A two-dimensional structure of indium monoselenide (two layers, parallel, Se over Se) was studied in DFT-LDA, where its interlayer binding energy of the bilayer equals 0.075 J/m2. trigonal AgAuYTlO4 (P3m1) (1 + 1 superlattice) was studied in DFT (PBEsol) (remark: doubtful), where its mean density of states in a window of roughly ±0.4 eV centred on EF equals 0.105 states/eV per atom. Within r2SCAN meta-GGA, TaN (P-62m) is found to have an a of 5.210 angstrom, a lattice parameter c of 2.913 angstrom, a crystal density of 14.18 g/cc, a nearest-neighbor distance averaged over all atoms of 2.085 angstrom and an average distance between N and its 5 nearest neighbours of 2.143 angstrom. In the lab, it shows a = 5.185, c = 2.908 Å (ε, hexagonal, powder, Debye-Scherrer X-ray diffraction) and a density of 13800 kg/m³, or 13.8 g/cm³ (ε, hexagonal). Within AM05, NaCl-type strontium selenide is found to have a reciprocal of the direction-averaged inverse hole effective mass of 0.420 mₑ. Within HSEsol, a two-dimensional structure of BiSbSe2Te (two layers, turned 180°, Se over Sb) is found to have a calculated energy gap of 0.92 eV. Within Stillinger-Weber (force field), Cd2ZnSe3 (P3m1) is found to have a volume of 25.9 Å³/atom. monoclinic Al3P2As (Cm) was studied in DFT (PBEsol), where its crystal density equals 2.837 g/cc, its nearest-neighbor distance averaged over all atoms equals 2.382 angstrom, its a equals 20.31 angstrom, its unit cell dimension b equals 3.912 angstrom, its lattice parameter c equals 6.419 angstrom and its conventional-cell β equals 90.00 °. Within PBE+D3(BJ), NbMoSe4 (P-6m2) is found to have a volume of 20.3 Å³/atom. Within DFT (PBEsol), orthorhombic TaAlAg2 (Pccm) (2 + 2 superlattice) is found to have a calculated energy gap of 0.00 eV. A two-dimensional structure of platinum dioxide was studied in DFT-LDA, where its enthalpy of formation equals -0.74 eV per atom. Within DFT (PBEsol), hexagonal ordered CdS0.5Se0.5 (P6_3mc) is found to have an enthalpy of formation of -0.58 eV per atom. Within PET-OMat-S+D3(BJ) (machine-learned potential), a two-dimensional structure of WSeTe is found to have an enthalpy of formation of -0.17 eV per atom. tetragonal ordered Al0.5In0.5B2P2As (P-4m2) (1 + 1 superlattice) was studied in HSE06 hybrid DFT, where its calculated energy gap equals 0.88 eV. A two-dimensional structure of chromium diselenide (two layers, parallel, Se over a deeper Se) was studied in DFT-LDA, where its mean density of states in a window of roughly ±0.2 eV centred on EF equals 0.780 states/eV per atom, its spin polarisation near the Fermi level equals 81.33 %, its maximum spin magnetic moment on a single atom equals 2.301 μ_B and its interlayer binding energy of the bilayer equals 0.394 J/m2. trigonal ordered Ta0.5Nb0.5SeTe (P3m1) was studied in rev-vdW-DF2, where its volume equals 24.6 Å³/atom. trigonal ordered ReMoSSe2.5Te0.5 (P3m1) (2 + 2 superlattice) was studied in PBE+D3(BJ), where its crystal density equals 8.250 g/cc, its nearest-neighbor distance averaged over all atoms equals 2.495 angstrom, its a equals 3.266 angstrom, its lattice parameter c equals 25.08 angstrom, its average distance between Mo and its 6 nearest neighbours equals 2.540 angstrom and its average distance between Re and its 6 nearest neighbours equals 2.494 angstrom.